Computed values

The C_O-Li_Ga associate in monoclinic gallia (charge +1, spin 1/2, on the Ga site with 6 O at a mean 2.00 Å and the O site with 4 Ga at a mean 2.01 Å, about Cs symmetry, nucleus: Ga with 4 O at 1.82 to 1.90 Å, 2.94 Å from the atom with the most spin, mean of 2 alike) was studied in hybrid DFT (HSE06) (remark: this charge is never the stable one), where its C_Q(⁶⁹Ga) equals 17.0 MHz, its asymmetry parameter η equals 0.53, its Voronoi spin population of the atom equals 0.016 electrons, its integrated s spin density inside the atomic PAW sphere equals 0.007 electrons, its p contribution to the site's PAW-sphere spin magnetisation equals 0.009 electrons and its d-orbital spin population in the atom's PAW sphere equals 0.002 electrons.